Simulation summary

Q: What does DD-r²SCANH give for COS (space group R3m) (at 4 GPa)?
A: The computed bandgap is 7.08 eV.

Q: What does DFT (r2SCAN) give for SnZrO3 (space group P4mm) (-0.5% uniaxial strain along [110])?
A: The volume per atom is 14.5 Å3/atom.

Task: estimate the mBEEF result for ilmenite LiNbO₃.
Answer: hole effective mass mh* harmonically averaged over directions 1.835 mₑ

Task: estimate the DFT (r2SCAN) result for B1 Mo1 (space group I4₁/amd, no. 141) (ε_[001] = +1%, uniaxial).
Answer: computed bandgap 0.00 eV
Experiment gives unstrained B1 Mo1 (α, I41/amd) a band gap of 0 eV (metallic, no gap).